{"compound": "hexagonal AlCuTi", "space_group": "P63/mmc", "method": "vdW-DF3-opt1", "average volume per atom [A^3/atom]": 14.3}
{"compound": "rhombohedral MgTe", "space_group": "R-3m", "system": "-3% axial strain along [11-20] at fixed cross-section", "method": "r²SCAN+D3(BJ)", "calculated Eg^dir [eV]": 2.958, "measured": "unstrained MgTe (zincblende, F-43m): band gap 3.4 eV (direct, low temperature)"}
{"compound": "NiPt2Au9", "space_group": "C2/m", "system": "+3% biaxial strain in the (001) plane", "method": "EAM (force field)", "remark": "without LO-TO splitting", "highest Γ-point phonon frequency [1/cm]": 186}
{"compound": "tetragonal InLi2CaS4", "space_group": "I-42m", "system": "at the lattice parameters of CaAg2InS4", "method": "PBEsol", "calculated Eg [eV]": 0.00}